Computed values

Task: estimate the GGA-PBEsol result for RbKSe$_6$At$_2$ (R3, no. 146).
Answer: frequency of the lowest Γ-point optical mode (negative values denote imaginary frequencies) 12.90 cm⁻¹

Task: estimate the LDA result for Re$_2$STe$_3$ (P-3m1, no. 164) (remark: doubtful: it includes the strain energy of another functional's geometry).
Answer: E$_f$ 0.08 eV atom⁻¹

Task: estimate the LDA result for ScTaP$_2$ (scandium tantalum phosphide) (P4/mmm, no. 123).
Answer: atomic volume 16.2 Å³/atom

Task: estimate the GGA-PBEsol result for Rb$_3$ZnF$_6$ (rubidium zinc fluoride) (P-1, no. 2) (remark: without LO-TO splitting).
Answer: highest optical phonon frequency at Γ 432 cm⁻¹

Q: What does r2SCAN+SOC give for Ag$_2$ZnGeTe$_4$ (I-42m, no. 121)?
A: The atomic volume is 30.7 Å³/atom.

Q: What does r²SCAN give for In$_5$As$_2$Sb$_3$ (R3m, no. 160) (biaxially strained by +1.5% in the (11-20) plane, cell otherwise fixed)?
A: The strain-induced change in total energy is 4.938 meV per atom and the average of the two in-plane principal stresses (tension taken as positive) is 1.589 GPa.

Q: What does GGA-PBEsol give for BaTl$_2$S$_4$ (barium thallium sulfide) (Cccm, no. 66)?
A: The effective mass of electrons is 0.46 m_e.

Task: estimate the PET-OMAD-S (machine-learned potential) result for Zr$_3$VC$_4$ (zirconium vanadium carbide) (Cmmm, no. 65).
Answer: E$_f$ -0.76 eV atom⁻¹

Task: estimate the r²SCAN result for Ga$_3$AlAs$_2$Sb$_2$ (Pmm2, no. 25) (biaxially strained by +1.6% in the (100) plane, cell otherwise fixed).
Answer: strain-induced change in total energy 6.081 meV per atom and average of the two in-plane principal stresses (tension taken as positive) 2.276 GPa

Task: estimate the GGA-PBEsol result for intermetallic TiAu$_4$ (I4/m, no. 87) (biaxially strained by +2.4% in the (110) plane).
Answer: strain-induced change in total energy 12.00 meV per atom and average of the two in-plane principal stresses (tension taken as positive) 4.630 GPa

Task: estimate the HSE06 result for Ga$_4$Al$_3$PAs$_6$ (R3m, no. 160) (-3% axial strain in the [0001] direction).
Answer: strain averaged over the two transverse directions 0.599 %

Q: What does HSE06+BSE give for CsLiSe (cesium lithium selenide) (P-6m2, no. 187) (with the lattice vectors of CsLiS)?
A: The 589 nm refractive index with excitonic contributions included is 2.311.